Calculated properties

Within DFT (PBEsol), KGeO6I (space group P312) (+2.4% uniaxial strain along [1-100]) is found to have a total energy per atom referenced to zero strain of 3.762 meV/atom and a uniaxial stress (tension positive) of 3.416 GPa.

Within DFT (PBEsol), Ag2HgBr2I2 (space group P1, triclinic) ((010) biaxial strain, ε = -0.75%) is found to have a total energy per atom referenced to zero strain of 0.209 meV/atom and a mean in-plane stress σ∥ (positive = tensile) of -0.133 GPa.

MgTe (magnesium telluride) (space group F-43m, cubic) (uniaxial strain ε = -1.2% along [110]) was studied in MACE-MPA-0 (machine-learned potential), where its total energy per atom referenced to zero strain equals 0.529 meV/atom and its uniaxial stress (tension positive) equals -0.421 GPa.

Within vdW-DF3-opt2, InAl4N2P3 (space group R3m, rhombohedral) ((10-10) biaxial strain, ε = +3%) is found to have a total energy per atom referenced to zero strain of 17.48 meV/atom and a mean in-plane stress σ∥ (positive = tensile) of 5.330 GPa.